Simulation summary

With r2SCAN+D3(BJ), we obtain for GaSF (space group R3m) (P = 8 GPa) a lowest optical phonon frequency at Γ (imaginary shown as negative) of 126.3 cm^-1.

With r2SCAN, we obtain for AlB5N6 (space group R3) a lattice parameter a of 4.596 Å, a lattice constant c of 13.00 Å, a density ρ of 3.459 g/cm³ and a mean nearest-neighbour distance of 1.592 Å.

Calculations on LuScTi2O7 (space group C2) with SevenNet-0+D3(BJ) (machine-learned potential) yield a bulk modulus B of 128 GPa.

Calculations on BaGaBi (space group P3m1) with mTASK yield a theoretical VBM–CBM gap of 0.55 eV.

With r2SCAN, we obtain for Sn8S3SeTe4 (space group R-3m) (in the Pb8S3SeTe4 lattice) a mean nearest-neighbour distance of 3.086 Å and an average Sn-site bond length (6 nearest neighbors) of 3.141 Å.

With HSEsol, we obtain for Pd3Cu5 (space group Cmmm) (+2.4% uniaxial deformation along [001], cell otherwise fixed) a density of electronic states g(E) within roughly 0.2 eV on either side of the Fermi level of 0.250 states/eV per atom, an energy difference ΔE with respect to the unstrained lattice of 4.964 meV atom⁻¹ and a uniaxial normal stress (compression negative) of 5.238 GPa.

Calculations on Ca8CoPt (space group Fm-3m) with r2SCAN yield a density of electronic states g(E) within roughly 0.4 eV on either side of the Fermi level of 0.696 states/eV per atom and a frequency of the highest optical mode at Γ in the computed cell of 234.3 cm^-1.

Calculations on TaNbPdNi (space group P4mm) with PBEsol yield a bulk modulus B of 217 GPa.

Calculations on NaLiCa2AsP (space group Pmm2) (SL with (m, n) = (1, 1)) with PBEsol yield an E_form of -0.89 eV/atom.

Calculations on Ba2Nb2O7 (space group C2/m) with DD-RSH-CAM yield a theoretical VBM–CBM gap of 7.69 eV.

With HSE06+BSE, we obtain for Li3MoO3F3 (space group R3) an electron–hole binding energy of the lowest direct excitonic state of 2.973 eV, a spectral position of the lowest-energy bright exciton of 4.091 eV and a n(589 nm) with excitonic effects of 1.800.

Calculations on RhNiCu6 (space group P4/mmm) with PET-OMat-S (machine-learned potential) yield an E_form of 0.03 eV/atom.